Simulation summary

formula  functional  remark  highest zone-center phonon [cm-1]
monoclinic GaAlO<sub>3</sub>  HSE06  without LO-TO splitting  806